Computed values

Q: What does DFT-r2SCAN give for Ru2Al3 (I4/mmm, tetragonal) (Os2Al3-type structure, in shear on (110) along [1-10], other stresses relaxed)?
A: The volume change (at 18.6% shear strain) is 1.1 %, the volume change (at 19.2% shear strain) is 1.2 %, the volume change (at 20.1% shear strain) is 1.3 % and the volume change (at 21% shear strain) is 1.4 %.

Task: estimate the DFT-r2SCAN result for BaF2 (Fm-3m) (fluorite-type structure, in shear on (111) along [11-2], other stresses relaxed).
Answer: volume change (at 21% shear strain) -0.3 % and volume change (at 24.5% shear strain) -0.2 %

Task: estimate the DFT-r2SCAN result for cadmium(II) selenide (CdSe) (F-43m, cubic) (in shear on (111) along [11-2], other stresses relaxed).
Answer: volume change (at 42% shear strain) -7.5 %, volume change (at 45.5% shear strain) -8.8 %, volume change (at 47.2% shear strain) -9.4 % and volume change (at 49% shear strain) -10.1 %

Q: What does DFT-r2SCAN give for cobalt monoaluminide (CoAl) (Pm-3m, cubic) (in tension along [100], other stresses relaxed) (remark: run without spin, though a magnetic state lies lower at the highest stress)?
A: The volume change (at 15% tensile strain) is 5.5 %, the volume change (at 17.5% tensile strain) is 6.1 %, the volume change (at 20% tensile strain) is 6.7 %, the volume change (at 22.5% tensile strain) is 7.3 % and the volume change (at 25% tensile strain) is 8.0 %.

Q: What does DFT-r2SCAN give for columbium (Nb) (Im-3m, cubic) (in shear on (112) along [11-1], other stresses relaxed) (remark: the structure may change to another form before the highest stress; past the first instability in r2SCAN)?
A: The volume change (at 31.5% shear strain) is 2.4 %, the volume change (at 35% shear strain) is 2.9 %, the volume change (at 38.5% shear strain) is 3.5 %, the volume change (at 42% shear strain) is 4.0 %, the volume change (at 43.8% shear strain) is 4.3 % and the volume change (at 45.5% shear strain) is 4.7 %.

Task: estimate the DFT-r2SCAN result for InAs (F-43m) (in compression along [110], other stresses relaxed).
Answer: volume change (at 0.8% compressive strain) -0.4 %, volume change (at 2% compressive strain) -0.9 %, volume change (at 4% compressive strain) -1.9 %, volume change (at 6% compressive strain) -3.0 %, volume change (at 8% compressive strain) -4.1 % and volume change (at 10% compressive strain) -5.2 %

Task: estimate the DFT-r2SCAN result for common salt (NaCl) (Fm-3m, cubic) (in shear on (111) along [11-2], other stresses relaxed) (remark: past the first instability in r2SCAN).
Answer: volume change (at 28% shear strain) 7.0 %, volume change (at 31.5% shear strain) 9.1 %, volume change (at 35% shear strain) 11.3 %, volume change (at 38.5% shear strain) 13.7 %, volume change (at 42% shear strain) 16.4 % and volume change (at 45.5% shear strain) 19.4 %

Q: What does DFT-r2SCAN give for pentamolybdenum trisilicide (Mo5Si3) (I4/mcm, tetragonal) (W5Si3-type structure, in tension along [100], other stresses relaxed)?
A: The volume change (at 15% tensile strain) is 6.5 %, the volume change (at 17.5% tensile strain) is 7.6 %, the volume change (at 20% tensile strain) is 8.7 % and the volume change (at 22.5% tensile strain) is 9.8 %.

Q: What does DFT-r2SCAN give for zirconium disilicide (ZrSi2) (Cmcm, orthorhombic) (C49 structure, axes c < a < b, in tension along [100], other stresses relaxed) (remark: past the first instability in r2SCAN)?
A: The volume change (at 10% tensile strain) is 4.8 %, the volume change (at 12.5% tensile strain) is 5.9 %, the volume change (at 15% tensile strain) is 7.0 %, the volume change (at 17.5% tensile strain) is 7.9 %, the volume change (at 20% tensile strain) is 8.7 % and the volume change (at 22.5% tensile strain) is 9.3 %.

Task: estimate the DFT-r2SCAN result for titanium trialuminide (TiAl3) (I4/mmm, tetragonal) (D022 structure, in tension along [110], other stresses relaxed) (remark: run without spin, though a magnetic state lies lower at the highest stress).
Answer: volume change (at 1% tensile strain) 0.8 %, volume change (at 2.5% tensile strain) 2.0 %, volume change (at 5% tensile strain) 3.9 %, volume change (at 7.5% tensile strain) 5.7 %, volume change (at 10% tensile strain) 7.5 % and volume change (at 12.5% tensile strain) 9.0 %

Q: What does DFT-r2SCAN give for HfN (Fm-3m) (in tension along [110], other stresses relaxed) (remark: past the first instability in r2SCAN)?
A: The volume change (at 20% tensile strain) is 10.0 %, the volume change (at 22.5% tensile strain) is 11.6 %, the volume change (at 25% tensile strain) is 12.9 %, the volume change (at 27.5% tensile strain) is 14.4 %, the volume change (at 30% tensile strain) is 16.1 % and the volume change (at 32.5% tensile strain) is 18.0 %.

Q: What does DFT-r2SCAN give for aluminum monophosphide (AlP) (F-43m, cubic) (in shear on (111) along [-1-12], other stresses relaxed)?
A: The volume change (at 1.4% shear strain) is 0.0 %, the volume change (at 3.5% shear strain) is 0.0 %, the volume change (at 7% shear strain) is -0.1 %, the volume change (at 10.5% shear strain) is -0.3 %, the volume change (at 14% shear strain) is -0.5 % and the volume change (at 17.5% shear strain) is -0.7 %.

Task: estimate the DFT-r2SCAN result for cobalt disilicide (CoSi2) (Fm-3m, cubic) (fluorite-type structure, under a constant hydrostatic tension of 2 GPa, in shear on (001) along [110], other stresses relaxed, stress and strain counted from the hydrostatic state) (remark: the structure may change to another form before the highest stress; past the first instability in r2SCAN).
Answer: volume change (at 14.9% shear strain) 0.8 %, volume change (at 15.8% shear strain) 1.0 %, volume change (at 17.5% shear strain) 1.1 %, volume change (at 21% shear strain) 1.5 %, volume change (at 24.5% shear strain) 2.1 % and volume change (at 28% shear strain) 2.8 %

Task: estimate the DFT-r2SCAN result for gallium(III) antimonide (GaSb) (F-43m, cubic) (in shear on (110) along [1-10], other stresses relaxed).
Answer: volume change (at 21% shear strain) -0.8 %, volume change (at 24.5% shear strain) -1.3 %, volume change (at 28% shear strain) -1.9 %, volume change (at 31.5% shear strain) -2.6 %, volume change (at 35% shear strain) -3.5 % and volume change (at 38.5% shear strain) -4.5 %

Q: What does DFT-r2SCAN give for copper (Cu) (Fm-3m, cubic) (in shear on (001) along [110], other stresses relaxed) (remark: past the first instability in r2SCAN)?
A: The volume change (at 14% shear strain) is 1.5 %.

Task: estimate the DFT-r2SCAN result for titanium(IV) oxide (TiO2) (P42/mnm, tetragonal) (rutile-type structure, in tension along [001], other stresses relaxed) (remark: past the first instability in r2SCAN).
Answer: volume change (at 1% tensile strain) 0.3 %, volume change (at 2.5% tensile strain) 0.8 %, volume change (at 5% tensile strain) 1.5 %, volume change (at 7.5% tensile strain) 2.3 %, volume change (at 10% tensile strain) 3.0 % and volume change (at 12.5% tensile strain) 3.9 %

Task: estimate the DFT-r2SCAN result for vanadium(III) nitride (VN) (Fm-3m, cubic) (in tension along [110], other stresses relaxed) (remark: in r2SCAN the structure is unstable, or nearly so, even before it's strained).
Answer: volume change (at 45% tensile strain) 25.0 % and volume change (at 47.5% tensile strain) 27.0 %

Task: estimate the DFT-r2SCAN result for zinc telluride (ZnTe) (F-43m, cubic) (in shear on (111) along [-1-12], other stresses relaxed).
Answer: volume change (at 21% shear strain) -0.3 %, volume change (at 24.5% shear strain) -0.3 %, volume change (at 28% shear strain) -0.2 %, volume change (at 31.5% shear strain) 0.3 %, volume change (at 33.2% shear strain) 0.8 % and volume change (at 35% shear strain) 2.0 %

Task: estimate the DFT-r2SCAN result for zirconium(III) nitride (ZrN) (Fm-3m, cubic) (in tension along [221], other stresses relaxed).
Answer: volume change (at 1% tensile strain) 0.4 %, volume change (at 2.5% tensile strain) 1.1 %, volume change (at 5% tensile strain) 2.3 %, volume change (at 7.5% tensile strain) 3.5 %, volume change (at 10% tensile strain) 4.8 % and volume change (at 12.5% tensile strain) 6.2 %

Q: What does DFT-r2SCAN give for an ordered alloy with silicon at a site fraction x = 1/8 on the indium sublattice of indium monophosphide (InP) (F-43m, cubic) (neutral In7SiP8 cell of symmetry F-43m, in shear on (111) along [11-2], other stresses relaxed)?
A: The volume change (at 38.5% shear strain) is -6.8 % and the volume change (at 39.4% shear strain) is -7.1 %.

Task: estimate the DFT-r2SCAN result for RuO2 (P42/mnm) (rutile-type structure, in tension along [100], other stresses relaxed) (remark: run without spin, though a magnetic state lies lower at the highest stress).
Answer: volume change (at 1% tensile strain) 0.1 %, volume change (at 2.5% tensile strain) 0.2 %, volume change (at 5% tensile strain) 0.3 %, volume change (at 7.5% tensile strain) 0.4 %, volume change (at 10% tensile strain) 0.6 % and volume change (at 12.5% tensile strain) 0.8 %

Task: estimate the DFT-r2SCAN result for CuBe (Pm-3m, cubic) (in tension along [111], other stresses relaxed) (remark: past the first instability in r2SCAN).
Answer: volume change (at 12.5% tensile strain) 7.9 %, volume change (at 15% tensile strain) 9.3 %, volume change (at 17.5% tensile strain) 10.4 %, volume change (at 20% tensile strain) 11.7 %, volume change (at 22.5% tensile strain) 12.8 % and volume change (at 25% tensile strain) 13.9 %

Task: estimate the DFT-r2SCAN result for SiO2 (P41212) (α-cristobalite structure, in tension along [100], other stresses relaxed).
Answer: volume change (at 8.8% tensile strain) 9.5 %, volume change (at 9.1% tensile strain) 9.6 %, volume change (at 9.4% tensile strain) 9.7 %, volume change (at 10% tensile strain) 10.0 %, volume change (at 12.5% tensile strain) 10.6 % and volume change (at 15% tensile strain) 11.1 %

Task: estimate the DFT-r2SCAN result for NbN (Fm-3m) (in biaxial tension in (110), equal strains in the plane, free along its normal) (remark: in r2SCAN the structure is unstable, or nearly so, even before it's strained).
Answer: volume change (at 20% biaxial strain) 25.9 %, volume change (at 22% biaxial strain) 29.6 %, volume change (at 24% biaxial strain) 33.6 %, volume change (at 26% biaxial strain) 37.1 %, volume change (at 28% biaxial strain) 40.5 % and volume change (at 30% biaxial strain) 43.8 %